First-principles data

compound & space group & system & experimental value & functional & result \\
\hline
AlAg$_2$ & Cm, monoclinic & (010) surface, 4.4 Å film & - & HISS & density of states within about 0.2 eV of the Fermi energy 0.335 states/eV per atom \\
Al$_2$CuHf & P4/mmm, tetragonal & - & - & r2SCAN+SOC & density of states within about 0.4 eV of the Fermi energy 0.348 states/eV per atom \\
SrO$_2$ & Immm, orthorhombic & - & SrO2 (tetragonal, I4/mmm): formation enthalpy -633.5 kJ/mol (298 K) & PBEsol & formation energy from the elements -1.98 eV atom⁻¹ \\
Al$_5$Cu$_2$CoRu$_2$ & P4mm, tetragonal & $\mathrm{Ni_{Co}}$ defect, 1 in 4 & - & LDA & maximum site-projected spin moment 0.036 μB \\